DFT results

interstitial hydrogen near the interface between amorphous La2O3 and the underlying amorphous HfO2, 3.8 Å from interface 1 in a-HfO2, bonded to 1 O for q = +1 and to 2 Hf + 2 La for q = -1 by HSE06 (remark: one site in one model; one charge is only metastable; its depth differs with its charge; this method missed its lab check; includes rebonding) => vertical trap level ET − EV(a-La2O3) for charge 0 → +1 0.59 eV, lattice relaxation energy following the vertical 0 → +1 transition 4.37 eV, ΔQ = (Σ mi ΔR_i²)^½ between charge states +1 and 0 15.5 amu^½ Å